Calculated properties

1. O vacancy near the interface of amorphous HfO2 on one-layer WSe2, 2.0 Å deep in the a-HfO2 layer measured from interface 1, bonded to 3 Hf: TASK (remark: one site in one model; shallow levels aren't counted; the defect moves or rebonds away from this site; includes a wider rearrangement of the stack; a lower structure may be missing) equilibrium defect charge for any Fermi-level position within the band gap of monolayer WSe2 2 e